First-principles data

tetragonal chromium silicide Cr₅Si₃ (I4/mcm, tetragonal); revTPSS (remark: in its own antiferromagnetic order); net moment 0.00 μB per atom